DFT results

amorphous In-Ga-Zn-O (In:Ga:Zn = 3:2:1), O atom (of a hydroxyl; neighbours In at 2.20 Å (which has 6 O), In at 2.21 Å (5 O); H at 1.002 Å; 1.0 Å from the defect) at interstitial H (charge +1; as a hydroxyl; nearest metals In at 2.4 Å, In at 2.6 Å, Ga at 3.0 Å, In at 3.1 Å and In at 3.3 Å)
functional: r²SCAN
remark: such values missed their lab check; a learned potential made the glass
quadrupole coupling C_Q of ¹⁷O: 4.88 MHz
field-gradient asymmetry η: 0.60

HF2⁻-mediated Hf–O bond cleavage in Hf(OH)3–OAl(OH)2(H2O) in water, a cluster model of doped or mixed HfO2, 3 further explicit waters, etchant at 1 mol/L, a path on which the metal first binds the new group
functional: ωB97M-V/SMD//B3LYP-D4
remark: this method missed its lab check; the metal has fewer neighbors than in many solids, so may react far more easily than its film; the metal may hold too few waters; ωB97M-V's barriers on metals are below measured ones; forms with a further bridge, which can be much lower, were left out
gas-phase electronic part of the Gibbs energy barrier at 25 °C: 52.8 kJ/mol
continuum solvation part of the Gibbs energy barrier at 25 °C: -12.2 kJ/mol
zero-point part of the Gibbs energy barrier at 25 °C: -2.0 kJ/mol
thermal enthalpy part of the Gibbs energy barrier at 25 °C: -2.0 kJ/mol
entropic (-TΔS) part of the Gibbs energy barrier at 25 °C: 4.3 kJ/mol

pristine ZrN(100), ordered monolayer of the thiol C6H6S (R-SH → RS* + ½ H2, R = phenyl), 3.82 molecules per nm², 2 per cell
functional: r2SCAN+rVV10 on rev-vdW-DF2 geometries
remark: not checked against measurements
reaction energy per molecule (from the uncoated surface and the gas, negative if favourable): -2.45 eV
work function of the uncoated surface: 2.29 eV

CCO* → CO* + C* on O/Mo(321) (O precoverage = 18.9 nm⁻²), 1.11 nm² cell
functional: harmonic transition-state theory on r2SCAN+rVV10//rev-vdW-DF2
remark: the same calculation in rev-vdW-DF2 missed its lab check on clean surfaces' barriers; the surface itself rearranges; the layer rearranges into a lower form than its reference; an adsorbed state may be short-lived; the layer has a lower arrangement that the search missed; counts from the reactant's rearranged layer; may include a further rebuilding of the surface
log10 of the forward rate constant in s⁻¹ (200 °C): -5.5
log10 of the forward rate constant in s⁻¹ (300 °C): -2.1
log10 of the forward rate constant in s⁻¹ (400 °C): 0.2

zincite (ZnO), Cu on the Zn site paired with a vacancy on the O sublattice, net spin 1 μB at charge 0 and 0 μB at charge -1
functional: HISS + one-dimensional multiphonon theory with HSE06 coupling
remark: one charge is never the lowest (negative U); the carrier changes its orbital on the way; from an extrapolated curve; other routes probably dominate; such values missed their lab check badly, and real capture can be far faster
direct multiphonon capture cross-section at 300 K (hole capture at charge -1): 2.5e-19 cm²

TiF4 adsorbed on Al-terminated Al3Ti(110) precovered with 17.1 Al per nm², 1.4 nm² cell
functional: rev-vdW-DF2
remark: this method missed its lab check on clean surfaces
adsorption energy (negative if bound): -0.40 eV

unmodified nickel (111), ordered monolayer of the carboxylic acid C12H25NO2 (R-COOH → RCOO* + ½ H2, R = 11-aminoundecyl), 5.5 molecules per nm², 2 per cell
functional: r2SCAN+rVV10 on rev-vdW-DF2 geometries
remark: not checked against measurements
reaction energy per molecule (from the uncoated surface and the gas, negative if favourable): -2.15 eV
work function of the uncoated surface: 5.02 eV

Y/H co-substituted polar orthorhombic ZrO2, Y at 3.12% of the cation sublattice and H at 1.56% of the anion sublattice, stress-free, one quasi-random Zr31YO63H cell, lowest unconstrained path found for polarization reversal in 32 formula units
functional: r2SCAN+rVV10
volume per cation site (at the transition state): 34.07 Å³
calculated band gap (at the transition state): 4.62 eV